Calculated properties

Q: What does r²SCAN give for SrGa2Br6 [R3, #146]?
A: The crystallographic density Dx is 3.50 g cm⁻³, the E_compound − E_competing phases is 4 meV per atom and the E_coh is 3.11 eV/atom.

Q: What does r²SCAN give for Y2ZrN3 [I4/mmm, #139]?
A: The crystallographic density Dx is 6.31 g cm⁻³, the E_compound − E_competing phases is 33 meV per atom, the E_coh is 6.66 eV/atom and the density of states at the Fermi level is 0.18 per eV per atom.

Task: estimate the r2SCAN+rVV10 result for Nb2CS MAX phase.
Answer: shear modulus of elasticity 103 GPa and E 266 GPa

Task: estimate the r²SCAN result for a pyrochlore Sc2Si2O7(110) slab.
Answer: surface energy 1.36 J/m²

Q: What does r²SCAN give for HfGa [Pnma, #62]?
A: The net magnetic moment μ is 0.00 μ_B/atom.

Q: What does r²SCAN give for YMnSi [P4/nmm, #129]?
A: The shear modulus of elasticity is 66 GPa and the E is 157 GPa.

Experimentally, the (110) surface of AlSb (F-43m) has an ionisation energy of 5.22 eV (single crystal, (110) face, 2e+17 carriers per cm³, 300 K, p-type, photoemission threshold) and an electron affinity of 3.65 eV (single crystal, (110) face, photoelectric threshold minus gap).
Task: estimate the HSE06, as a correction to r2SCAN+rVV10 result for a cubic AlSb(110) slab.
Answer: HSE06 ionisation potential (IP) 5.21 eV and EA (HSE06, most stable surface) 3.45 eV

Task: estimate the r²SCAN result for a Zn18W17MoN36(0001) slab [P-6m2, #187].
Answer: surface energy 1.87 J/m²